Calculated properties

Ru2Pd3Sb5 [C2/m] / r²SCAN+rVV10 / magnetic moment per atom: 0.0 μB per atom
Cu3MnO4 [Cc, #9] / r²SCAN+U / magnetic moment per atom: 0.0 μB per atom
Nb3Cr2In [P-1, #2] / r2SCAN / magnetic moment per atom: 0.0 μB per atom
CuTaF8 [P21, #4] / r²SCAN+rVV10 / magnetic moment per atom: 0.0 μB per atom
SnMo2O6 [Pmn21, #31] / r²SCAN+U+rVV10 (remark: the magnetic order is undecided) / magnetic moment per atom: 0.4 μB per atom
Au6AlSi [C2, #5] / r2SCAN / magnetic moment per atom: 0.0 μB per atom
ZrTaV2Se6 [C2/m, #12] / r²SCAN+rVV10 / magnetic moment per atom: 0.0 μB per atom
CrSi2O2N3 [Imm2, #44] / r²SCAN+rVV10 / magnetic moment per atom: 0.0 μB per atom
K2MoBr6 [P4/mnc, #128] / r²SCAN+U+rVV10 / magnetic moment per atom: 0.0 μB per atom
Lu3Co2Si3 [Cmcm, #63] / r2SCAN / magnetic moment per atom: 0.0 μB per atom
VO2(M) / r²SCAN+U+rVV10 (remark: the magnetic order is undecided) / magnetic moment per atom: 0.3 μB per atom
AlPO4 [P21, #4] / r²SCAN0 / magnetic moment per atom: 0.0 μB per atom